Calculations on Mg6Zn6S5ClSe6 (Cm) (close pair) with CHGNet 0.3.0+D3(BJ) (machine-learned potential) yield an interaction energy of the pair (negative for attraction) of 0.334 eV.

With DFT (PBE), we obtain for H at the F position in lithium fluoride (Fm-3m) (1 in 27) a substitution energy of 5.17 eV.

With DFT-LDA, we obtain for a (100)-oriented surface of TiPdAlAs (Pmn21) (5.4 Å film) (remark: doubtful: it includes the strain energy of another functional's geometry) a surface energy of 1.48 J/m2.

With r2SCAN meta-GGA, we obtain for a (010)-oriented surface of Ge2BiSbTe5 (Cm) (6.1 Å film) a mean distance to the nearest neighbour of 2.771 Å, a distance between the film's outermost nuclei of 3.489 Å and a shortest distance between two atoms of 2.696 Å.